(11-20)-oriented Al2Ga3P5 surface (R3m), 7.8 Å film by DFT (PBEsol) (remark: doubtful: it includes the strain energy of another functional's geometry) -> surface energy 0.9 J/m2